First-principles data

Q: What does PBEsol give for C2 Ta1 Ti1 (P4/mmm) (+2.4% uniaxial strain along [100], other dimensions held)?
A: The mean NN distance is 2.180 Å, the smallest first-neighbour distance of titanium is 2.180 Å and the d$_{max}$ from Ti to its first coordination shell is 2.219 Å.

Q: What does SevenNet-l3i5 (machine-learned potential) give for Sn3SiO8 (P3m1)?
A: The ΔE$_{f}$ is -1.6 eV atom⁻¹.